Simulation summary

Calculations on magnesium wolframate in P2<sub>1</sub>/c with HSE06 yield a mean bond length between the W site and its 4 nearest neighbours of 1.765 angstrom.